Computed values

r²SCAN run on Al₂Ag₈P (C2/m), same cell size and shape as Pd₈Al₂P finished: ⟨dNN⟩ = 2.463 Å, average distance from the Ag site to the atoms in its nearest-neighbour shell = 2.730 Å
PBEsol run on CoIr2Pd3 (R32), on the lattice of CoNi2Pd3 finished: ⟨dNN⟩ = 2.588 Å, ⟨d⟩ from the Ir site to its 12 NNs = 2.626 Å
HSE06 run on ZnSnPb₂Se₄ (Pm), same cell size and shape as Pb₂SnZnS₄ finished: ⟨dNN⟩ = 2.606 Å, average distance from the Se site to the atoms in its nearest-neighbour shell = 2.660 Å
r²SCAN run on CsAuHgSe2 (Cmme), on the lattice of CsAuHgS2 finished: ⟨dNN⟩ = 2.703 Å, average distance from the Se site to the atoms in its nearest-neighbour shell = 2.410 Å
r²SCAN run on Cs2PtBi2 (Cmcm), on the lattice of Cs2PtSb2 finished: ⟨dNN⟩ = 3.110 Å, ⟨d⟩ from the Bi site to its 3 NNs = 2.823 Å
PBEsol run on InCu₄Mn (F-43m), ↑↑↓↓ spin order finished: ⟨dNN⟩ = 2.559 Å
HSE06+D3 run on Xe (Im-3m), [001]–[110] shear strain: +3.6% finished: ⟨dNN⟩ = 4.483 Å, minimum first-shell distance around Xe = 4.483 Å, distance from Xe to its farthest first-shell neighbor = 4.637 Å
r²SCAN run on Ir3RuO8 (Immm), +3% uniaxial strain along [100], other dimensions held finished: ⟨dNN⟩ = 1.966 Å, minimum first-shell distance around Ru = 1.961 Å, distance from Ru to its farthest first-shell neighbor = 2.018 Å
r²SCAN run on Au2GaPb2 (Cmc21), -2.25% uniaxial strain along [100], other dimensions held finished: ⟨dNN⟩ = 2.692 Å, minimum first-shell distance around Ga = 2.567 Å, distance from Ga to its farthest first-shell neighbor = 3.400 Å
r²SCAN run on In₇GaAs₄Bi₄ (Pm), +1% strain along the [010] axis, no transverse cell relaxation finished: ⟨dNN⟩ = 2.708 Å, minimum first-shell distance around Bi = 2.733 Å, distance from Bi to its farthest first-shell neighbor = 2.939 Å
r²SCAN run on Hf₂WZr₂C₅ (R-3m), same cell size and shape as Zr₂WTi₂C₅ finished: ⟨dNN⟩ = 2.227 Å, ⟨d⟩ from the Hf site to its 6 NNs = 2.249 Å
r²SCAN run on ZrHfSi₂O₈ (Cm), same cell size and shape as HfZrTi₂O₈ finished: ⟨dNN⟩ = 1.760 Å, ⟨d⟩ from the Si site to its 6 NNs = 1.938 Å
r2SCAN+D3(BJ) run on V₅Te₂ (I4/mmm), same cell size and shape as V₅Se₂ finished: ⟨dNN⟩ = 2.584 Å, ⟨d⟩ from the Te site to its 5 NNs = 2.692 Å
r²SCAN run on In₈La₂SrBa₅ (I4/mmm), +2% biaxial (100) strain at constant perpendicular cell length finished: ⟨dNN⟩ = 3.563 Å, minimum first-shell distance around Ba = 3.601 Å, distance from Ba to its farthest first-shell neighbor = 4.430 Å
r²SCAN run on IrBa₂O₆ (Fm-3m), +4.5% biaxial (110) strain at constant perpendicular cell length finished: ⟨dNN⟩ = 2.099 Å
HSE06+D3 run on C5N4 (R3c), +6.75% shear strain between [1-100] and [11-20] finished: ⟨dNN⟩ = 1.184 Å, minimum first-shell distance around N = 1.147 Å, distance from N to its farthest first-shell neighbor = 1.148 Å